Computed values

At the DFT-PBEsol level, the Li_Al defect in zincblende AlAs in No. 216 (charge state -2) shows a d(Li–As) for the 4 closest As atoms of 2.43 Å and a Li–As bond-stretching stiffness for each of the 4 As atoms closest to Li of 3.1 eV/Å².
According to DFT-HSE06, the Li_In defect in zincblende AsIn (charge state -2) has a d(Li–As) for the 4 closest As atoms of 2.51 Å and a Li–As bond-stretching stiffness for each of the 4 As atoms closest to Li of 2.4 eV/Å².